| Crystal | Space group | System | Functional | Result |
|---|---|---|---|---|
| tetragonal AuPd₃ | I4/mmm | biaxially strained by -0.75% in the (100) plane | SCAN+rVV10 | electronic DOS in a window of about ±0.2 eV centered on the Fermi energy 1.462 states/eV per atom; average band velocity magnitude at EF 2.543 10⁵ m/s; strain energy Es 0.445 meV/atom; half-trace of the in-plane stress tensor (compression negative) -0.771 GPa |
| tetragonal InZn₂Pt | I-4m2 | - | mBEEF | electronic DOS in a window of about ±0.2 eV centered on the Fermi energy 0.152 states/eV per atom; average band velocity magnitude at EF 12.29 10⁵ m/s |
| Y2PdAg | P4/mmm | - | BEEF-vdW | electronic DOS in a window of about ±0.2 eV centered on the Fermi energy 0.815 states/eV per atom; average band velocity magnitude at EF 4.993 10⁵ m/s; Drude ħω_p (rms average over x, y and z) 5.325 eV; in-plane Drude plasma frequency 5.380 eV; ωp ∥ c 5.213 eV; ρ × λ (directional average) 9.690 10⁻¹⁶ Ω m² |
| SrPd2SiAs | I4mm | on the lattice of SrPd2SiP | r2SCAN+SOC | electronic DOS in a window of about ±0.2 eV centered on the Fermi energy 0.408 states/eV per atom |
| tetragonal MoTi₄ | I4/m | - | HSE06 | electronic DOS in a window of about ±0.2 eV centered on the Fermi energy 1.062 states/eV per atom |
| Ir (iridium) | - | - | HSEsol | electronic DOS in a window of about ±0.2 eV centered on the Fermi energy 0.715 states/eV per atom; average band velocity magnitude at EF 9.604 10⁵ m/s |
| rhombohedral PbIn₂Au₂Sb | R3m | - | PBEsol | electronic DOS in a window of about ±0.2 eV centered on the Fermi energy 0.361 states/eV per atom; Voigt–Reuss–Hill shear modulus 12.50 GPa; Young's modulus E in the Hill approximation 35.39 GPa; elastic modulus C11 88.71 GPa; elastic modulus C12 58.95 GPa; elastic modulus C13 61.55 GPa |
| rhombohedral PtNiH₆ | R-3 | - | optB86b-vdW | electronic DOS in a window of about ±0.2 eV centered on the Fermi energy 0.156 states/eV per atom |